DFT results

Q: What does r2SCAN give for a (100)-oriented surface of Al9 Nb2 Ta1 (C2/m) (film thickness 8.5 Å)?
A: The surface energy σ is 2.43 J/m^2.

Q: What does r²SCAN+SOC give for a (010)-oriented surface of ordered Mg0.4Cd0.6S0.4Se0.6 (Cm) (film thickness 8.4 Å) (remark: doubtful: it includes the strain energy of another functional's geometry)?
A: The surface energy σ is 0.46 J/m^2.

Q: What does MACE-MPA-0 (machine-learned potential) give for the (111) surface of WIr3 (Pm-3m) (8.9 Å film)?
A: The surface energy σ is 2.33 J/m^2.

Task: estimate the r²SCAN+SOC result for a (100)-oriented surface of Mo1 Ta3 (Pmma) (film thickness 9.2 Å) (remark: doubtful: it includes the strain energy of another functional's geometry).
Answer: surface energy σ 2.70 J/m^2

Q: What does r²SCAN+rVV10 give for a (100)-oriented surface of N4 Nb1 Ti4 (I4/m) (film thickness 6.7 Å)?
A: The surface energy σ is 2.74 J/m^2.

Q: What does WC give for a (010)-oriented surface of Bi1 Os1 Se1 (P2_1/c) (film thickness 12.8 Å) (remark: doubtful: it includes the strain energy of another functional's geometry)?
A: The surface energy σ is 1.08 J/m^2.

Task: estimate the HSE06 result for the (100) surface of Mg4PdAl (I422) (6.7 Å film) (remark: doubtful: it includes the strain energy of another functional's geometry).
Answer: surface energy σ 0.94 J/m^2

Q: What does HSE06 give for a (10-10)-oriented surface of alpha-uranium(VI) oxide (P-3m1) (film thickness 19.5 Å)?
A: The surface energy σ is 0.62 J/m^2.

Task: estimate the vdW-DF-C09 result for a (10-11)-oriented surface of Cu3 Si2 (R-3m) (film thickness 9.3 Å) (remark: doubtful: it includes the strain energy of another functional's geometry).
Answer: surface energy σ 1.70 J/m^2

Q: What does HSE06 give for the (11-20) surface of InGa2AlP4 (P3m1) (3.9 Å film)?
A: The surface energy σ is 0.59 J/m^2.

Task: estimate the r2SCAN result for a (100)-oriented surface of Br1 H1 S1 Tl2 (P2_1/m) (film thickness 12.0 Å).
Answer: surface energy σ 0.11 J/m^2

Q: What does HSE06 give for a (100)-oriented surface of Cs2 I4 Mg1 (I4/mmm) (film thickness 14.5 Å)?
A: The surface energy σ is 0.10 J/m^2.

Task: estimate the PBEsol result for the (10-10) surface of RbLi2SbBr6 (R-3) (7.9 Å film).
Answer: surface energy σ 0.18 J/m^2

Task: estimate the PBEsol result for a (11-20)-oriented surface of As1 S2 Y3 (P-3m1) (film thickness 7.9 Å).
Answer: surface energy σ 1.27 J/m^2

Q: What does r2SCAN give for the (10-10) surface of LaPd2Ga (P63/mmc) (3.8 Å film)?
A: The surface energy σ is 1.42 J/m^2.

Task: estimate the r2SCAN result for a (110)-oriented surface of O6 Sn1 Ta2 (C2/m) (film thickness 7.1 Å) (remark: doubtful: the cells may differ in a second way, such as a distortion that only some of them made, so their differences needn't come from the stated change).
Answer: surface energy σ 0.55 J/m^2

Q: What does MACE-MPA-0 (machine-learned potential) give for a (11-20)-oriented surface of ordered YTe0.5S0.5 (R3m) (film thickness 4.0 Å)?
A: The surface energy σ is 0.75 J/m^2.

Q: What does r²SCAN+SOC give for the (110) surface of La4AgAl (P4/mmm) (10.9 Å film)?
A: The surface energy σ is 0.75 J/m^2.

Q: What does LDA give for a (010)-oriented surface of B2 Ca1 Ir2 (Fddd) (film thickness 4.6 Å) (remark: doubtful: it includes the strain energy of another functional's geometry)?
A: The surface energy σ is 2.13 J/m^2.

Q: What does optPBE-vdW give for the (11-20) surface of Ti4TaRu3Cu2 (R3m) (8.7 Å film) (remark: doubtful: it includes the strain energy of another functional's geometry)?
A: The surface energy σ is 2.06 J/m^2.

Q: What does HSE06 give for a (010)-oriented surface of Al1 Cu4 Ti2 W1 (P2_1/m) (film thickness 8.4 Å) (remark: doubtful: it includes the strain energy of another functional's geometry)?
A: The surface energy σ is 1.99 J/m^2.

Q: What does r2SCAN give for a (001)-oriented surface of Pd4 Pt1 Rh1 (C2/m) (film thickness 8.4 Å)?
A: The surface energy σ is 1.78 J/m^2.

Q: What does LDA give for a (100)-oriented surface of Al4 Ga2 La1 (Cmmm) (film thickness 10.6 Å) (remark: doubtful: it includes the strain energy of another functional's geometry)?
A: The surface energy σ is 1.03 J/m^2.

Q: What does PBEsol give for a (001)-oriented surface of Cr1 W1 (Imma) (film thickness 12.8 Å)?
A: The surface energy σ is 3.40 J/m^2.